CaPtZn₃ in Cmcm by DFT (r2SCAN) => a 5.846 angstrom, unit-cell parameter b 11.02 angstrom, unit-cell parameter c 5.768 angstrom, ρ_calc 7.712 g/cm3, average distance from each atom to its closest neighbor 2.634 angstrom, minimum nearest-neighbour distance 2.469 angstrom
InBiO₂, (101̄0)-cut slab, thickness ≈ 9 Å, indices referred to the ordered cell by DFT-PBEsol => a 3.344 angstrom, unit-cell parameter b 13.79 angstrom, average distance from each atom to its closest neighbor 2.212 angstrom, out-of-plane distance between the outermost atoms 7.767 angstrom
ordered Cd₀.₆Zn₀.₄Te in I4̄m2 by hybrid DFT (HSE06) => a 4.511 angstrom, unit-cell parameter c 32.16 angstrom, ρ_calc 5.614 g/cm3, average distance from each atom to its closest neighbor 2.743 angstrom, minimum nearest-neighbour distance 2.689 angstrom
SnSi6C2Ge5 in P1, As substituting for Ge (site 1 of 5), 1 in 10 by DFT (r2SCAN) => a 3.755 angstrom, unit-cell parameter b 6.482 angstrom, unit-cell parameter c 11.04 angstrom, mean dopant-site bond length (CN = 4) 2.419 angstrom, relative change in volume per atom 0.136 %
zincblende magnesium selenide, Sn_Mg defect, 1 of 27 replaced by DFT (r2SCAN) => a 5.977 angstrom, mean dopant-site bond length (CN = 4) 2.854 angstrom, relative change in volume per atom 1.515 %
YCoGa in P31m, Al_Ga defect, 1 of 9 replaced by DFT (r2SCAN) (remark: doubtful: the cells may differ in a second way, such as a distortion that only some of them made, so their differences needn't come from the stated change) => a 6.899 angstrom, unit-cell parameter c 3.788 angstrom, mean dopant-site bond length (CN = 12) 2.888 angstrom
ferroelectric lithium niobate in R3c, Si_Li defect, doped with 12.5% silicon by DFT (r2SCAN) => a 5.116 angstrom, unit-cell parameter c 13.92 angstrom, mean dopant-site bond length (CN = 6) 1.813 angstrom, relative change in volume per atom -0.594 %
NbFe₂Pd₉ in P4/mmm by DFT-PBEsol (remark: not the ground state) => a 3.863 angstrom, unit-cell parameter c 11.57 angstrom
CoAgCu5 in P1, Pd substituting for Cu (next to 1 Ag, 1 Co and 10 Cu), 1 in 20 by DFT (r2SCAN) => a 3.657 angstrom, unit-cell parameter b 4.534 angstrom, unit-cell parameter c 5.830 angstrom, mean dopant-site bond length (CN = 12) 2.616 angstrom, relative change in volume per atom 1.121 %
ordered Mg₀.₂Hg₀.₈S₀.₂Te₀.₈ in Imm2 by DFT (r2SCAN) => a 4.551 angstrom, unit-cell parameter b 4.574 angstrom, unit-cell parameter c 31.52 angstrom
La₂MnPd₃Sb₄ in C222, In_Sb defect (site 2 of 3), 1 of 12 replaced by DFT-PBEsol (remark: not the ground state) => a 6.371 angstrom, unit-cell parameter b 6.377 angstrom, unit-cell parameter c 10.93 angstrom, mean dopant-site bond length (CN = 4) 2.696 angstrom, relative change in volume per atom -0.508 %
Y₂Ir₃GaSi₄ in C222, Al_Si defect (site 3 of 3), 1 of 12 replaced by DFT (r2SCAN) => a 5.897 angstrom, unit-cell parameter b 5.750 angstrom, unit-cell parameter c 10.03 angstrom, mean dopant-site bond length (CN = 5) 2.570 angstrom, relative change in volume per atom 0.976 %